BeCd3Te4 in #25 / DFT (PBEsol) (remark: without LO-TO splitting) / highest-frequency Γ mode without LO–TO splitting 430 cm⁻¹
ZrRu2Sn in Fm-3m, -0.5% biaxial strain in the (001) plane / DFT (PBEsol) / atomic volume 16.3 A^3/atom
LiLa2AuO2Se2 in #115 / DFT (PBEsol) (remark: doubtful) / one-third of the trace of the high-frequency dielectric tensor 7.897 / isotropically averaged refractive index n(λ → ∞) 2.810
Al4Se3S3 in Cm, +1% uniaxial strain along [001], other dimensions held / rVV10 / lowest zone-center optical phonon frequency (negative if imaginary) 50.56 cm⁻¹
Na2CdSnSe4 in #82, lattice fixed to that of Na2CdSnS4 / r²SCAN+D3(BJ)-ATM / one-third of the trace of the high-frequency dielectric tensor 4.960 / isotropically averaged refractive index n(λ → ∞) 2.227 / linear birefringence (e-ray index minus o-ray index) 0.033
InAl3P2Sb2 in #156 / DFT (PBEsol) / Hill shear modulus 31.57 GPa / VRH Young's modulus 81.02 GPa / elastic stiffness constant C11 107.4 GPa / elastic stiffness constant C12 42.59 GPa / elastic stiffness constant C13 32.97 GPa
AgInC4P2N2 in #35 / AM05 / one-third of the trace of the high-frequency dielectric tensor 2.720 / isotropically averaged refractive index n(λ → ∞) 1.649
WTlOI4 in #12 / r2SCAN meta-GGA (remark: doubtful: it includes the strain energy of another functional's geometry) / formation enthalpy -0.87 eV/atom